Computed values

Calculations on an AbC AcB-stacked antiparallel heterobilayer of MgCl₂ on SnS₂ (atomic planes listed from the bottom, A/B/C for anions, layers strained to share one in-plane unit cell) with rev-vdW-DF2 (remark: not checked against measurements) yield an Ev vs. top-surface vacuum level of -6.808 eV and a vacuum-aligned CBM (top-side vacuum reference) of -5.321 eV. With rev-vdW-DF2, we obtain for untwisted (0°) bilayer CdI₂ in the AbC BcA registry (stacking written from the bottom layer up, anion sites capitalized) (remark: not checked against measurements) an Ev vs. top-surface vacuum level of -6.406 eV and a vacuum-aligned CBM (top-side vacuum reference) of -4.289 eV. With rev-vdW-DF2, we obtain for a bilayer of GaSe-type GaInSe2 (Se-In-Ga-Se from the bottom) on ZrSe2 in AbC BccB stacking (sites lettered from the bottom, anions in capitals, strained to a common lattice) (remark: not checked against measurements) an Ev vs. top-surface vacuum level of -5.641 eV and a vacuum-aligned CBM (top-side vacuum reference) of -5.051 eV. With DFT-LDA, we obtain for an α-In2Se3-type monolayer of In2Se2Te (Se-In-Se-In-Te from the bottom) (relaxed from a polar start, fourfold metal below and sixfold above) (remark: not checked against measurements; rough, as the gap is nearly or fully closed) an Ev vs. top-surface vacuum level of -5.402 eV and a vacuum-aligned CBM (top-side vacuum reference) of -5.417 eV. Calculations on an antiparallel ZnBr₂/HfSe₂ heterobilayer (CdI₂-type ZnBr₂ on top) in AbC AcB stacking (atomic planes listed from the bottom, A/B/C for anions, layers strained to share one in-plane unit cell) with HSE06 on r2SCAN+rVV10 geometries (remark: not checked against measurements) yield a valence band edge Ev at the zone centre relative to the vacuum above the top surface of -5.993 eV, a layer 1 character of the valence-band maximum (bottom layer = 1) of 100 %, a layer 2 character of the valence-band maximum (bottom layer = 1) of 0.00 %, a conduction band edge at M with respect to the vacuum level above the slab of -4.741 eV, a CBM weight on layer 1 from the bottom of 100 % and a CBM weight on layer 2 from the bottom of 0.00 %. Calculations on an AbC AcB-stacked antiparallel heterobilayer of CdCl₂ on SnSe₂ (atomic planes listed from the bottom, A/B/C for anions, layers strained to share one in-plane unit cell) with rev-vdW-DF2 with spin-orbit coupling (remark: not checked against measurements) yield a valence band edge Ev at the zone centre relative to the vacuum above the top surface of -6.017 eV, a layer 1 character of the valence-band maximum (bottom layer = 1) of 100 %, a layer 2 character of the valence-band maximum (bottom layer = 1) of 0.00 %, a conduction band edge at M with respect to the vacuum level above the slab of -5.352 eV, a CBM weight on layer 1 from the bottom of 98 % and a CBM weight on layer 2 from the bottom of 2 %. Calculations on a ZrSSe (S-Zr-Se from the bottom) on GaSe bilayer in AbbA CaB stacking (atomic planes listed from the bottom, A/B/C for anions, layers strained to share one in-plane unit cell) with HSE06 on r2SCAN+rVV10 geometries (remark: not checked against measurements) yield a valence-band maximum (VBM) energy referenced to the upper vacuum level, at a fraction 0.18 of the path from Γ to K of -6.289 eV, a layer 1 character of the valence-band maximum (bottom layer = 1) of 90 %, a layer 2 character of the valence-band maximum (bottom layer = 1) of 10 %, a conduction band edge at M with respect to the vacuum level above the slab of -5.027 eV, a CBM weight on layer 1 from the bottom of 1 % and a CBM weight on layer 2 from the bottom of 99 %. With HSE06 on r2SCAN+rVV10 geometries, we obtain for a bilayer of GaSe-type GaInTe2 (Te-Ga-In-Te from the bottom) in AbbA BccB stacking (stacking written from the bottom layer up, anion sites capitalized) (remark: not checked against measurements) a valence-band maximum (VBM) energy referenced to the upper vacuum level, at a fraction 0.12 of the path from Γ to K of -5.527 eV, a layer 1 character of the valence-band maximum (bottom layer = 1) of 41 %, a layer 2 character of the valence-band maximum (bottom layer = 1) of 59 %, a conduction band edge at Γ with respect to the vacuum level above the slab of -3.964 eV, a CBM weight on layer 1 from the bottom of 65 % and a CBM weight on layer 2 from the bottom of 35 %. Calculations on a bilayer of α-In2Se3-type Al2Se3 (fourfold side down) on α-In2Se3-type Al2Se3 (fourfold side up) in AcBbA CbBaC stacking (sites lettered from the bottom, anions in capitals) with optB86b-vdW (remark: not checked against measurements) yield an Ev vs. top-surface vacuum level of -6.592 eV and a vacuum-aligned CBM (top-side vacuum reference) of -5.025 eV. Calculations on a bilayer of HfSSe (Se-Hf-S from the bottom) on HfSe2 in AbC BaC stacking (sites lettered from the bottom, anions in capitals, strained to a common lattice) with optB86b-vdW (remark: not checked against measurements) yield an Ev vs. top-surface vacuum level of -5.581 eV and a vacuum-aligned CBM (top-side vacuum reference) of -5.212 eV. With rev-vdW-DF2, we obtain for an AbbA BccB bilayer of GaSe-type In₂SSe with an S/S interface, atomic planes Se-In-In-S-S-In-In-Se from the bottom (stacking written from the bottom layer up, anion sites capitalized) (remark: not checked against measurements) an Ev vs. top-surface vacuum level of -5.947 eV and a vacuum-aligned CBM (top-side vacuum reference) of -4.818 eV.